Calculated properties

With r²SCAN, we obtain for ScMoO2 (P-1) a density of 5.83 g/cm³, an energy above competing phases of 145 meV/atom, a cohesive energy of 6.50 eV/atom and a states at Fermi level of 0.11 per eV per atom.